Calculated properties

Crystal	Space group	System	Theory	Remark	Result
alpha-quartz SiO2	P3221	Zr on Si's site next to interstitial K, charge 0, spin 1/2, about C1 symmetry, nucleus: O with 1 Si at 1.58 Å, 1 Zr at 2.03 Å and 1 K at 2.65 Å, 2.03 Å from the atom with the most spin	r2SCAN on HSE06 geometries	this charge is never the stable one; in a test radical the isotropic part was over 25% off the all-electron value	¹⁷O isotropic hyperfine coupling constant -9.06 MHz; anisotropic part b of the ¹⁷O hyperfine interaction (A∥ = a_iso + 2b) -3.63 MHz
OH/H co-terminated Ge(100)-(2×1), one of each per dimer, OH aligned on one side of the row	-	recoil ejection of H from the surface, one trajectory with 3.303 eV imparted along the outward normal to H lying 0.66 Å below the uppermost atom and held to the surface by 1 H-Ge bond, 1.28 nm² surface cell at 0 K	r2SCAN molecular dynamics	-	pull-back force on H at 2.27 fs 2.66 eV/Å; pull-back force on H at 5.27 fs 2.16 eV/Å; pull-back force on H at 9.77 fs 0.70 eV/Å; pull-back force on H at 16.11 fs 0.29 eV/Å
wurtzite aluminum nitride	-	Zn_Al–Ti_Al complex, charge -1, spin 1/2, about Cs symmetry, nucleus: Al with 4 N at 1.87 to 1.91 Å, 3.19 Å from the atom with the most spin, mean of 2 alike	DD-PBE0 on HSE06 geometries	the isotropic part lacks core polarization	²⁷Al Fermi contact coupling A_iso 9.60 MHz; axial part b of the aluminum-27 hyperfine interaction (A∥ = A_iso + 2b) 0.94 MHz
bare anatase TiO2(101)	-	ordered monolayer of the phosphonic acid C11H23O3P (R-PO(OH)2 → RPO3H* + H*, R = undec-10-enyl, H* on a surface anion)	r2SCAN+rVV10 on rev-vdW-DF2 geometries	this kind of calculation missed its lab check; at one density or more, protons moved, so the layer isn't quite the equation's product	surface coverage that minimizes the energy per molecule (out of 2.58, 3.45 and 5.17) 2.58 molecules/nm²
W	Pm-3n	C trapped at a vacancy, the lowest of the inequivalent W sites, C next to 6 W, including the vacancy's formation, C taken from diamond	PBEsol on rescaled r2SCAN geometries	not checked against measurements	heat of solution without zero-point correction 3.72 eV
surface decomposition of SiBr2N(CH3)2* to SiBrN(CH3)2* + Br* on the Si termination of Mo5Si3(110)	-	-	RPBE//rev-vdW-DF2	-	reaction barrier measured from the adsorbed reactant 0.25 eV
tetragonal P42/nmc Hf0.5Zr0.5O2 with Ga and P substituting 6.25% and 6.25% of the cations, respectively	-	zero pressure, one Hf14Zr14Ga2P2O64 SQS	HSE06 on r2SCAN+rVV10 geometries	the same calculation in r2SCAN+rVV10 missed its lab check; the tetragonal cell is distorted, and is tetragonal only on average	relative energy with respect to the ferroelectric Pca2_1 phase -88.0 meV per formula unit
sapphire (alumina)	-	Ru_Al, charge -2, spin 1/2, about C1 symmetry, nucleus: Ru with 6 O at 2.10 to 2.30 Å, part of the defect and with the most spin	DFT-HSE06	this charge is never the stable one	Voronoi spin population of the atom 0.811 electrons; PAW-sphere s spin population of the atom 0.005 electrons; local p-channel spin population (PAW-sphere projection) 0.001 electrons; d-orbital spin population in the atom's PAW sphere 0.784 electrons
Te-doped GaAlAs2 (P-4m2, 3.12% of As sites substituted, 6.8×10²⁰ cm⁻³)	-	periodically doped ordered alloy, neutral impurities, r2SCAN cell parameters from before doping, excluding SOC	DFT-r2SCAN	the same calculation in HSE06 missed its lab check; the sampled k-points may miss some valleys	Fermi level relative to the valence band maximum 1.878 eV; optical band gap widening 0.363 eV; electron optical mass 0.327 m0; bare free-carrier plasmon energy 1.70 eV
NiF2(110)	-	reaction Ni* + F* + Zn(C2H5)2(g) → Ni(C2H5)* + ZnF(C2H5)(g) at a top Ni atom (originally bonded to 5 F), periodic surface cell, 1.20 nm² in area	RPBE//r2SCAN+rVV10	not checked against measurements	ΔE_rxn for the ligand-uptake step 0.68 eV
intermetallic Ni2Al3	P-3m1	Br diffusing interstitially, stable site: Br in place of Ni, Ni pushed out, fastest path inside the (001) plane, 1 bar partial pressure of both HBr and H2, dilute, no compound forming	r2SCAN + harmonic transition-state theory	not checked against measurements; the lowest interstitial has a host atom off its site, which may take a high barrier to reach; one saddle of the network is mostly a move of host atoms, with an assumed prefactor; reaching this path from the most stable site may cost more	base-10 logarithm of the permeability in atoms per meter per second at 100 °C -50.3; base-10 logarithm of the permeability in atoms per meter per second at 400 °C -20.3; base-10 logarithm of the permeability in atoms per meter per second at 800 °C -6.3
amorphous indium gallium zinc oxide with an atomic ratio of In:Ga:Zn = 2:3:1	-	In atom (with a share of the trapped electrons; neighbours O at 2.09, 2.27, 2.30, 2.46 and 2.50 Å; nearest metal In at 2.85 Å; 2.3 Å from the defect) at an O vacancy (charge 0; the missing O was bonded to 3 In and 1 Ga; nearest metals In at 1.7 Å, In at 2.3 Å, Ga at 2.5 Å, Ga at 2.8 Å and In at 2.8 Å)	HSE06 ΔSCF on r2SCAN geometries	not checked against measurements; a learned potential made the glass	ΔEB(In 3d) with respect to the pristine-film In average -0.62 eV
alpha-quartz GeO2	P3121	Al on Ge's site, net spin 2 μB at charge +1 and 1 μB at charge 0, in a metastable form at charge +1	DD-r2SCAN	such barriers missed their lab check, and real ones can be far lower	Marcus barrier height for hole trapping at the defect with charge 0 0.01 eV
β-silicon nitride	-	O_N–B_Si complex, on N bonded to 3 Si at 1.73 Å on average, magnetization 0 μB per cell at charge 0 and 1 μB per cell at charge -1	DFT-r2SCAN	one charge is never the lowest (negative U); from an extrapolated curve; such values missed their lab check	structural relaxation energy of the q = -1 state from the atomic positions of the q = 0 state 0.76 eV; Huang–Rhys S of the final charge state -1 after a vertical transition at the geometry of charge state 0 10
interstitial O near the interface of amorphous HfO2 on amorphous InGa3Zn2O8	-	3.4 Å into the amorphous HfO2 from interface 2, bonded to 2 Hf + 1 O at charge +2, bonded to 3 Hf at charge -2, Fermi level at the VBM of amorphous InGa3Zn2O8, against O2 molecules	DFT-HSE06	one site in one model; the defect moves or rebonds away from this site; its depth differs with its charge; not checked against measurements	formation energy (q = -1) 2.81 eV; formation energy (q = -2) 4.05 eV
clean GaN(10-10)	-	ordered monolayer of the thiol C11H22S (R-SH → RS* + H*, R = undec-10-enyl, H* on a surface anion), 2.43 molecules per square nanometre, with 2 in the computational cell	BEEF-vdW on rev-vdW-DF2 geometries	this kind of calculation missed its lab check; such changes were mostly too negative	work function shift ΔΦ on coating (vacuum-level step, excluding band bending) -0.60 eV
near-interface Ge dangling-bond defect backed by one Ge and two Si at SiO2 on relaxed Si0.5Ge0.5(001)	-	0.5 Å into the Si0.5Ge0.5 from interface 2, total charge 0, reaction: Ge-H → bare Ge + H in a nearby bond	r2SCAN + harmonic transition-state theory	one path at one site in one model; more than one step, with one saddle converged; only H's modes are counted; no tunnelling; the same calculation in HSE06 missed its lab check	forward-rate isotope ratio, H over D, at T = 125 °C 1.8; forward-rate isotope ratio, H over D, at T = 400 °C 1.6
gaseous AlH2(iBu)	-	name: dihydrido(isobutyl)aluminium	binary-encounter-Bethe (BEB) theory on G0W0 levels//ωB97X-D3(BJ)	this method missed its lab check	total electron-impact ionization cross section at the peak 16.0 Å²
H-covered 3C-SiC(001) 2×1 surface	-	reaction NH2(g) + H* → NH3(g) (abstraction by a radical) at a surface Si atom, slab model with a 1.52 nm² lateral cell	transition-state theory on RPBE//r2SCAN+rVV10	r2SCAN+rVV10 missed its lab check on barriers; a higher saddle may lie on the way; an electron probably moves on adsorption; other bonds change too; the surface has already gained unpaired spins	log10 of the rate constant in s⁻¹ from the adsorbed state at 1100 °C 11.9; log10 of the rate constant in s⁻¹ from the adsorbed state at 1350 °C 12.6
wet-etch step in which aqueous OH⁻ breaks the Sc-N bond of the ScN cluster model ScF2(H2O)-NHSc(OH)2(H2O)	-	microsolvated by 3 additional H2O, c(etchant) = 1 mol/L, bond hydrolysis	ωB97M-V/C-PCM//B3LYP-D4	this method missed its lab check; the change with temperature is unreliable; the metal has fewer neighbors than in many solids, so may react far more easily than its film; the metal may hold too few waters; ωB97M-V's barriers on metals are below measured ones; forms with a further bridge, which can be much lower, were left out	base-10 logarithm of the per-bond Eyring rate in s⁻¹ at 80 °C and an etchant concentration of 1 mol L⁻¹ 5.6
hydroxylated wurtzite ZnO(0001), with 5.6 bridging OH per nm²	-	In atom (in C2H7InNO; bonded to O and N, and to 2 O of the surface) of the adsorbed product of the step O-In(NMe2)2* + H2O → O-In(NMe2)(OH)* + HNMe2 (earlier: In(NMe2)3 monomer binds at O-H and loses NMe2 as HNMe2), coverage 0.92 per nm²	HSE06 ΔSCF on r2SCAN+rVV10 geometries	its lab check passed, but had no case like this; the slab has an unscreened polarization field; the slab's own field lowers the top's lines by roughly 0.2 eV against the substrate's; its calibration, in a metal, may not carry over; the product may have lower forms	binding energy Eb of the indium 3d5/2 level with respect to the vacuum level of the surface without adsorbates (calibrated to one measured line) 447.48 eV
interstitial hydrogen near the SiO2-on-Si0.75Ge0.25(001) interface, Si0.75Ge0.25 strained to Si	-	1.0 Å into the amorphous SiO2 from interface 2, bonded to 1 O at charge +1, bonded to 1 Si at charge -1, Fermi level at the VBM of Si0.75Ge0.25, against H2 molecules	HISS	one site in one model; its rebonding leaves an atom further out short of a bond; not checked against measurements	formation energy (q = 0) 1.36 eV
gaseous CoH	-	name: cobalt monohydride	binary-encounter-Bethe (BEB) theory on G0W0 levels//ωB97X-D3(BJ)	not checked against measurements	total electron ionization cross section at 8 eV 0.0310 Å²; total electron ionization cross section at 10 eV 0.255 Å²; total electron ionization cross section at 12 eV 0.678 Å²; total electron ionization cross section at 15 eV 1.39 Å²; total electron ionization cross section at 20 eV 2.33 Å²; total electron ionization cross section at 30 eV 3.50 Å²
HfO2/SiO2/Si(001)	-	Si atom (bonded to 4 Si at 2.34 to 2.38 Å; 2.7 Å from the defect's centre; 1.8 Å into the Si from the Si/SiO2 interface at the channel's upper face) at interstitial H (charge -1; 0.9 Å into the Si from the Si/SiO2 interface at the channel's upper face) in a stack	HSE06 ΔSCF	atoms' shifts narrowly missed their lab check; one small model of the interface; the frozen core made Si's shifts 12% too large in test molecules	Si 2p core-level shift relative to the same atom in the defect-free structure -0.82 eV
amorphous MgAl2O4	-	reaction Al-O + HF → Al-F + H-O of one molecule with one Al-O bond, at one 1.74 Å bond picked as typical, with the attacked Al bonded to 4 O, and the leaving O to 2 Al and 1 Mg at angles of 94° and 122° to the bond, in the product	r2SCAN+rVV10	a learned potential made the glass; other bonds change too; the molecule falls apart with no barrier; the attacked bond doesn't fully break	Al–O distance (attacked atom to leaving atom) 1.79 Å; distance between the attacked Al and the F of the molecule 1.98 Å; F–H distance (F from the molecule, H the transferred atom) 2.41 Å; d(O_leaving–H_transferred) 0.97 Å
regular O atom (as a self-trapping site) near the interface of amorphous Al2O3 on amorphous InGa3Zn2O8	-	d = 3.8 Å from interface 2 into a-Al2O3, local coordination 2 × Al	DFT-r2SCAN	one site in one model; one charge is only metastable; the glass itself may hold the carrier; the same calculation in HSE06 missed its lab check	Et − Ev (+1/0), a-InGa3Zn2O8 0.11 eV
otherwise bare InN(10-10)	-	reaction Ga(CH3)2* + H* → GaCH3* + CH4(g) (elimination from an adsorbed fragment; the group's CH3 leaves with the other site's H) at two bonded surface atoms (In-H and N-Ga(CH3)2), slab model with a 1.61 nm² lateral cell	rev-vdW-DF2//r2SCAN+rVV10	not checked against measurements; a carrier lies partly on the slab's underside; the surface rearranged as it relaxed	reaction energy to the separated products -0.02 eV; E_rxn, adsorbed final state, no desorption -0.19 eV; E_des (product) 0.17 eV
titanium disilicide	Fddd	single additional Cl atom, on the Si sublattice, displacing the host Si, axes ordered a < b < c	RPBE + defect scattering theory	not checked against measurements; less reliable, as a host atom has left its site	orientationally averaged specific residual resistivity (dilute limit) 20.7 μΩ cm per at.%
amorphous Ga-Zn-O with Ga:Zn = 1:1	-	Ga atom (neighbours O at 1.84, 1.90 and 1.90 Å; H at 1.59 Å; nearest metal Ga at 2.95 Å; 1.59 Å from the defect) at an O vacancy holding one H (charge +1; as H on metal; the missing O was bonded to 1 Ga and 3 Zn; nearest metals Ga at 1.9 Å, Zn at 2.1 Å, Zn at 2.7 Å, Ga at 2.8 Å and Zn at 3.1 Å)	DFT-r2SCAN	not checked against measurements; a learned potential made the glass; without the cell's charged background, about 0.2 eV higher per unit of positive charge; with the core hole its sign may differ	initial-state contribution to the Ga 1s binding energy shift from the average over Ga atoms in the defect-free film 0.65 eV; initial-state Ga 1s core-level binding energy shift relative to the same atom in the defect-free structure 0.43 eV
amorphous In-Ga-O with In:Ga = 1:2	-	In atom (bonded to 5 O at 2.07 to 2.21 Å), melt-quench model no. 8, without defects	DFT-r2SCAN	such values missed their lab check, which had only other elements; a learned potential made the glass; the sign means little, as η is near 1	indium-115 quadrupolar coupling C_Q -187 MHz; ηQ 0.95
O vacancy near the interface of amorphous HfO2 on single-layer WS2	-	3.2 Å into the amorphous HfO2 from interface 1, total charge 0, reaction: among the atoms of the O vacancy + H2, a step that breaks Hf-H and forms Hf-H	r2SCAN+rVV10	one path at one site in one model; the start was held apart, and is no minimum; not checked against measurements	energy of the initial state with respect to the neutral site plus free H2 -0.42 eV
LaF3(0001)	-	ligand transfer F* + Zn(C2H5)2 → C2H5* + ZnF(C2H5), which hands C2H5 to a top La atom (originally bonded to 9 F), 1.33 nm² cell	r2SCAN+rVV10	not checked against measurements	adsorption energy of the unreacted molecule (negative = exothermic) -0.82 eV; ΔE_rxn (separated reactants → separated products) 1.77 eV; E(adsorbed products) − E(separated reactants) 0.71 eV; reaction energy of the product desorption step 1.06 eV